Simulation summary

Formula  Method  ΔE_rxn [kJ mol⁻¹]  Singlet–triplet separation of the inserting reagent [kJ mol⁻¹]
insertion of B(OH) into the H₃Si–GeH₃ bond  CCSD(T) (PySCF, jul-cc-pV(D+d)Z)  -163.78  287.11
insertion of Al(SH) into the H₃Si–SiH₃ bond  ωB97M-V (Psi4)  -78.96  256.76
insertion of BF into the H₃Si–SiH₃ bond  ωB97M-V (Psi4)  -137.56  360.51
insertion of GeHCl into the H₃Si–SiH₃ bond  OrbMol (a learned potential, on PBE0 structures)  -133.49  162.71
insertion of BCl into the H₃Si–SiH₂OH bond  OrbMol (a learned potential, on PBE0 structures)  -222.19  203.64
the insertion of CH2 into H3C-SiH3  OrbMol (a learned potential, on PBE0 structures)  -431.99  -39.25